Calculations on an ordered Cd0.75Hg0.25S(010) slab [Pmn21] (14.3 Å thick film) with hybrid DFT (HSE06) yield an E_surf of 0.28 J/m2. Calculations on the (001) face of Al2MoO6 (aluminum molybdenum oxide) [P42/mnm] (17.1 Å thick film) with PET-MAD-S 1.6 (machine-learned potential) yield an E_surf of 1.57 J/m2. With rMS-RPBEl, we obtain for the (10-10) face of YZrP2 (yttrium zirconium phosphide) [R-3m] (6.6 Å thick film) (remark: doubtful: it includes the strain energy of another functional's geometry) an E_surf of 1.82 J/m2. With SevenNet-l3i5 (machine-learned potential), we obtain for the (11-20) surface of AuCoS2 [P63/mmc] (6.6 Å film) an E_surf of 0.48 J/m2. Calculations on an intermetallic Hf4MoPd3(110) slab [P4/mmm] (11.5 Å thick film) with PET-OMAD-S (machine-learned potential) yield an E_surf of 1.74 J/m2. Calculations on the (001) surface of HfTa4C5 [I4/m] (6.7 Å film) with DFT (r2SCAN) yield an E_surf of 1.68 J/m2. Calculations on the (100) face of NbSe4 (niobium selenide) [P4/mcc] (11.8 Å thick film) with hybrid DFT (HSE06) (remark: doubtful: it includes the strain energy of another functional's geometry) yield an E_surf of 0.14 J/m2. With DFT (r2SCAN), we obtain for the (100) face of TiV2N (titanium vanadium nitride) [P4/nmm] (4.5 Å thick film) an E_surf of 2.83 J/m2.